First-principles data

| compound | method | remark | result |
|---|---|---|---|
| Pd(001) coating on AlPO4(10−12) | r2SCAN+rVV10 | this method failed a lab check: a work of adhesion's change between two substrates | work of separation 0.73 J/m²; work of adhesion (at most twice the metal's surface energy) 0.73 J/m²; contact angle 131 degrees |
| Na(110) coating on VC(110) | r2SCAN+rVV10 | - | work of separation 1.62 J/m²; work of adhesion (at most twice the metal's surface energy) 0.53 J/m²; contact angle 0 degrees |
| I-42d MgGeAs2(101) on I-42d MgGeP2(101), fit 2 | r2SCAN+rVV10 | - | work of separation 0.92 J/m²; interface dipole -0.08 eV |
| TiN(001) coating on ZrC(110) | r2SCAN+rVV10 | - | work of separation 2.25 J/m²; work of adhesion (at most twice the metal's surface energy) 2.25 J/m²; contact angle 79 degrees |
| P6/mmm SrAg5(0001) on P3121 GeO2(10-10) | r2SCAN+rVV10 | this method failed a lab check: work of separation | work of separation 1.95 J/m² |
| cubic Y3Al5O12(110) with a cubic TmAu(110) overlayer | r2SCAN+rVV10 | this method failed a lab check: work of separation | work of separation 2.47 J/m² |
| Rh(001) coating on α-silicon nitride-structured Si3N4(10−10) | r2SCAN+rVV10 | this method failed its lab check | work of separation 2.82 J/m²; work of adhesion (at most twice the metal's surface energy) 2.82 J/m²; contact angle 95 degrees |
| β-Ta2N(10-10) with a tetragonal TaAs(001) overlayer | r2SCAN+rVV10 | the work of separation and contact potential missed their lab checks | work of separation 2.48 J/m²; shortest distance across 2.49 Å; contact potential -0.01 eV |
| rhombohedral NiTiO3(0001) with a rhombohedral PdCoO2(0001) overlayer | r2SCAN+rVV10 | this method failed a lab check: work of separation | work of separation 2.48 J/m² |
| rhombohedral Al6Ge5(10-11) with a monoclinic Nb2O5(100) overlayer | r2SCAN+rVV10 | - | work of separation 1.42 J/m²; interface dipole 0.14 eV |
| SiO2(110) (I-42d) with an orthorhombic Si2CN4(100) overlayer | r2SCAN+rVV10 | - | work of separation 1.21 J/m²; interface dipole 0.20 eV |
| chalcopyrite MgGeP2(001) with a cubic Ge(100) overlayer | r2SCAN+rVV10 | - | work of separation 1.32 J/m²; interface dipole 0.02 eV |